DFT results

gaseous Mo(acac)3, name: tris(acetylacetonato)molybdenum; ωB97M-V//ωB97X-D3(BJ) (remark: not checked against measurements; spin-contaminated); vertical EA: 0.18 eV; EA_adiab: 0.39 eV; vertical electron detachment energy of the anion: 0.65 eV